* amorphous Al2O3 surface bearing 7.2 OH groups per nm², MoF6 adsorbed on a full inhibitor layer of butylphosphonic acid (bound by BuPO3H2 + OH* → PC4H10O3* + H2O; 5.4 per nm²), less one molecule per cell,, 1.11 nm² supercell: transition-state theory on rev-vdW-DF2//r2SCAN+rVV10 (remark: not checked against measurements; one patch of a glass that a learned potential made; the reference layer relaxed to a lower form; the slab has a lower form; with estimated vibrations) Arrhenius E_des for intact molecular desorption at 400 °C 0.50 eV, log10 of the first-order rate constant for molecular desorption in s⁻¹ at 250 °C 10.5, log10 of the first-order rate constant for molecular desorption in s⁻¹ at 400 °C 11.6, log10 of the first-order rate constant for molecular desorption in s⁻¹ at 550 °C 12.3
* amorphous gallium-zinc oxide (5:1 Ga:Zn), O atom (bonded to 3 Ga and 1 Zn; to 2 Ga and 1 Zn without the defect; 2.32 Å from the defect) at interstitial H (charge +1; as a hydroxyl; nearest metals Ga at 2.3 Å, Ga at 2.4 Å, Ga at 2.5 Å, Ga at 2.5 Å and Ga at 3.1 Å): HSE06 on r2SCAN geometries (remark: such values missed their lab check; a learned potential made the glass; the sign means little, as η is near 1) NQCC C_Q for ¹⁷O -2.35 MHz
* gaseous Cu(OH)2⁻, anion of: dihydroxocopper: ωB97M-V//ωB97X-D3(BJ) spin multiplicity of the ground state 1
* dissociation of adsorbed CHNH2 into adsorbed CNH2 and H on the Ni/Si-terminated NiSi(111) surface: harmonic transition-state theory on r2SCAN+rVV10//rev-vdW-DF2 (remark: the same calculation in rev-vdW-DF2 missed its lab check on barriers) log10(k1/s⁻¹), forward step, T = 200 °C 0.0, log10(k1/s⁻¹), forward step, T = 300 °C 2.5, log10(k1/s⁻¹), forward step, T = 400 °C 4.3, lg(k_rev/s⁻¹) at 300 °C, site-normalised, unit coverages 3.7
* amorphous mixed oxide of indium, gallium and zinc in the atomic proportions 1:2:1, O atom (bonded to 1 In and 2 Ga; 3.03 Å from the defect) at an O vacancy holding one H (charge +1; as H on metal; the missing O was bonded to 3 In and 1 Ga; nearest metals In at 1.9 Å, In at 2.5 Å, In at 2.6 Å, Ga at 2.7 Å and Zn at 3.0 Å): r2SCAN meta-GGA (remark: such values missed their lab check; a learned potential made the glass; includes a lasting rearrangement of the glass) NQCC C_Q for ¹⁷O 5.55 MHz, EFG tensor asymmetry 0.24
* Ir(acac)(CO)2/O2 thermal ALD process for Ir on Ir(211), doses: 10 Pa for 2 s then 100 Pa for 10 s, with 5 s purges, acac: acetylacetonate: a mean-field microkinetic model on r2SCAN+rVV10//rev-vdW-DF2 (worse than guessing on published processes) (remark: this model missed its lab check; every site acts as a step edge in the model; the precursor already loosens a ligand as it lands; the model has no sink for the precursor's carbon, so any that stays limits growth) lowest deposition temperature within the ALD window, scanned from 50 to 400 °C 225 °C
* adsorbed CH3C(CH3)NH on Mo(110): detailed balance with unit sticking on r2SCAN+rVV10//rev-vdW-DF2 (remark: the same calculation in rev-vdW-DF2 missed its lab check on binding energies) log10 of the rate constant for desorption in s⁻¹ at 200 °C -5.9, log10 of the rate constant for desorption in s⁻¹ at 300 °C -1.7, log10 of the rate constant for desorption in s⁻¹ at 400 °C 1.2
* neutral Be atom interacting with a neutral K atom in vacuum, lowest electronic state found, unrestricted calculation: scalar-relativistic LDA (remark: unlike r2SCAN's) 2M_S at R = 1.5 Å 1, 2M_S at R = 1.6 Å 1
* Al8Mo3 [C2/m], (011) top surface, current along [100], single crystal with fully diffuse surfaces: r2SCAN + a Boltzmann size-effect model (remark: not checked against measurements; its bulk resistivity comes from a calculation that missed its lab check; it has a gap in HSE06, so may be no metal) 295 K resistivity of a square nanowire, 5 nm × 5 nm cross-section 995 μΩ cm, 295 K resistivity of a square nanowire, 10 nm × 10 nm cross-section 619 μΩ cm, 295 K resistivity of a square nanowire, 20 nm × 20 nm cross-section 413 μΩ cm
* gaseous TaF5(C2H4), name: (ethylene)pentafluorotantalum: r2SCAN-D4//ωB97X-D3(BJ) (remark: not checked against measurements; DFT may falsely share the charge between the ion's pieces) adiabatic ionization energy (cation is a weakly bound complex of fragments) 9.98 eV
* decomposition of adsorbed IrF to adsorbed atomic Ir and F on silicon-terminated IrSi(011) (b < a < c axis convention): rev-vdW-DF2 (remark: this method puts whole depositions too far uphill) energy of reaction with all species adsorbed separately -1.06 eV
* low-density a-InGaZnO4 (ρ = 5.24 g/cm³), O atom (neighbours Zn at 1.96 Å (which has 4 O), Zn at 1.98 Å (4 O), In at 2.19 Å (6 O), In at 2.22 Å (4 O); 2.51 Å from the defect) at an O vacancy (charge 0; the missing O was bonded to 2 In and 1 Zn; nearest metals In at 1.6 Å, In at 1.7 Å, Zn at 2.2 Å, Ga at 3.2 Å and Zn at 3.3 Å), 1 eV broadening, energies calibrated against the measured ZnO peak: r2SCAN with a full core hole (remark: such values missed their lab check; a learned potential made the glass) O K-edge absorption onset at a cross section of 0.25 Mb 531.72 eV, centroid energy of the O K-edge absorption spectrum between 528 and 548 eV 538.35 eV, O K-edge NEXAFS peak position (1st of 2) 533.4 eV, O K-edge absorption peak energy (2nd of 2 peaks) 538.2 eV